Computed values

TiRuO4 [P21/c], at 2.5 GPa / rSCAN / magnetic moment 0.0 μB per atom
CaMnTe2 [C2/m], -1.5% uniaxial strain along [010] / GGA-PBE / magnetic moment 0.0 μB per atom
K3Mn2FeF9 [P63/mmc] / PBE+U / magnetic moment 0.0 μB per atom
HfZr2VN4 [Pmm2], on the lattice of HfZr2TiN4 / GGA-PBEsol / magnetic moment 0.1 μB per atom
NbMn2Al [Fm-3m], spins alternating (110) planes / WC / magnetic moment 0.0 μB per atom
NbMoIr3Co3 [Pm] / r²SCAN / magnetic moment 0.4 μB per atom
MnFe5Co [Cm], +1% biaxial strain in the (100) plane / GGA-PBE / magnetic moment 2.2 μB per atom
MnS2 [Pnnm] / r²SCAN (remark: not the ground state) / magnetic moment 0.3 μB per atom